Formula, Symmetry, Case, Theory, Remark, Result
Ag10Zn2AsP, "I4/mmm, No. 139", -, HSE06, -, calculated energy gap 0.00 eV
LiNi2Si, "Fm-3m, No. 225", "germanium substitutional on silicon, on 1 of 8 sublattice sites", r2SCAN+SOC, -, substitutional energy 0.65 eV
CaMgAg5, "I-4m2, No. 119", -, r²SCAN, -, N(E) within ~0.4 eV of E_F 0.343 states/eV per atom
RbCuCl3, I4/mmm, -, PBEsol, -, elastic modulus C11 51.71 GPa; elastic modulus C12 18.86 GPa; elastic modulus C13 6.96 GPa; elastic modulus C33 26.86 GPa; elastic modulus C44 12.93 GPa
InAl3P2Sb2, R3m, "(11-20) surface, 8.4 Å film", HSE06, -, calculated energy gap 1.62 eV
LaRhGe, "I4_1md, No. 109", -, PBEsol, -, calculated energy gap 0.00 eV
Ba3Mg4La, "P4/mmm, No. 123", -, r2SCAN+D3(BJ)-ATM, -, N(E) within ~0.4 eV of E_F 0.924 states/eV per atom
YVO4, "I4_1/amd, No. 141", "iridium substitutional on vanadium, on 1 of 6 sublattice sites", HSE06, -, a 7.136 angstrom; unit-cell parameter c 6.325 angstrom; average nearest-neighbor distance at the 4-coordinate dopant site 1.827 angstrom; relative change in volume per atom 1.358 %
BiSbTe3, "Pmn2_1, No. 31", "free-standing 2D crystal, 1L nanosheet", rVV10, -, enthalpy of formation 0.00 eV per atom
TaW3Se6Te2, "P3m1, No. 156", "antimony substitutional on tellurium (next to 3 Ta), on 1 of 6 sublattice sites", optB88-vdW, doubtful: it includes the strain energy of another functional's geometry, substitutional energy 0.84 eV
YSc5Ga2O2, "Amm2, No. 38", -, PBEsol, -, atomic volume 16.8 Å³ per atom
SnAsSe3, P63mc, "sheet, 3 layers", r2SCAN+D3(BJ), -, nearest-neighbor distance averaged over all atoms 2.703 angstrom; vertical height h between the lowest and highest atoms 25.62 angstrom; mean interlayer distance 9.509 angstrom
NaLaCoWO6, "P2_1/m, No. 11", -, PBEsol+DMFT, -, largest lasting magnetic moment of any d shell in the paramagnetic regime 2.825 μ_B; highest instantaneous on-site magnetic moment of the d electrons 2.863 μ_B
Fe3CoNi, P4mm, "(110) surface, 6.9 Å film", HISS, -, net spin moment 2.41 μB/atom
KAu3Sn3, "Pmmn, No. 59", "(001) surface plane, 9.3 Å thick film", PET-OMat-S (machine-learned potential), -, γ_surf 0.43 J/m²
CdZn5S4Te2, "P3m1, No. 156", -, LDA, -, calculated HOMO-LUMO energy gap ΔE_HL 0.059 eV
PtAu4Ag, "Cmmm, No. 65", "neutral platinum vacancy defect, 36-atom simulation cell, with respect to the elemental phases", r2SCAN+SOC, doubtful: it includes the strain energy of another functional's geometry, defect formation energy 0.54 eV
Ga5P4Sb, "I-4, No. 82", "neutral oxygen interstitial defect, 30-atom simulation cell, with respect to the elemental phases", r²SCAN, -, defect formation energy -1.51 eV
BaSr2Sc2O6, "I4/mmm, No. 139", "(101) surface plane, 8.0 Å thick film", HSE06, -, nearest-neighbor distance averaged over all atoms 2.132 angstrom; geometric slab thickness excluding atomic radii 7.585 angstrom; minimum distance between any two atoms 1.925 angstrom
MoRh2Cu, "I4/mmm, No. 139", "(100) surface plane, 3.8 Å thick film", MACE-MPA-0 (machine-learned potential), -, γ_surf 2.13 J/m²
InGaAl2N4, C2/m, "neutral N vacancy (next to 3 Al, 2 Ga and 1 In), 32-atom cell, from the pure elements", r2SCAN+rVV10+SOC, -, defect formation energy 4.02 eV
VSe2, -, free-standing 2D crystal, HLE16, -, highest spin magnetic moment among all atomic sites 2.090 μ_B
RuIrCo3, "Imm2, No. 44", "(010) surface plane, 3.5 Å thick film", BEEF-vdW, -, net spin moment 1.14 μB/atom
SmAu2Si2, "I4/mmm, No. 139", "calcium substitutional on samarium, on 1 of 5 sublattice sites", HSE06, -, N(E) within ~0.4 eV of E_F 0.410 states/eV per atom; DOS spin polarization near E_F 41.68 %; net magnetic moment of the simulation cell (spin only) 22.85 μ_B; highest spin magnetic moment among all atomic sites 5.639 μ_B
Cu8P, "I4/mmm, No. 139", "(100) surface plane, 7.6 Å thick film", SCAN+rVV10, -, N(E) within ~0.2 eV of E_F 0.232 states/eV per atom
TiCuGeSi, "P4/nmm, No. 129", -, PET-OMat-S (machine-learned potential), -, K_0 123 GPa
HfZr3Ti2N4, "Cm, No. 8", -, r2SCAN+rVV10, -, N(E) within ~0.4 eV of E_F 0.408 states/eV per atom
Nb2WMo, -, "(110)-oriented film, approximately 9 Å thick, with Ta on the outermost Mo sites", WC, -, work function φ 4.95 eV
TaW6, "I4/mmm, No. 139", "(001) surface plane, 11.1 Å thick film", PET-OMAD-S (machine-learned potential), -, γ_surf 4.41 J/m²
PbTe2, Pnnm, "(001) surface, 9.5 Å film", BEEF-vdW, doubtful: it includes the strain energy of another functional's geometry, γ_surf 0.21 J/m²
YScPt, P31m, "Zr substituting for Y, 1 in 9", r²SCAN, -, N(E) within ~0.4 eV of E_F 0.885 states/eV per atom
CaPS3, C2/m, -, rev-vdW-DF2, -, median of the energy distribution of optical transitions 6.023 eV; hole effective mass (harmonic mean over directions) 1.235 m₀